Computed values

crystal & space group & system & theory & remark & result \\
\hline
gamma-CuTi-type TiAg & - & -0.8% uniaxial strain along [110] & HLE17 & doubtful & mean magnitude of the group velocity on the Fermi surface 2.554 10⁵ m/s \\
GeAs$_2$O$_7$ & P6$_3$/m, No. 176 & - & SevenNet-0+D3(BJ) (machine-learned potential) & - & formation energy per atom -1.3 eV per atom \\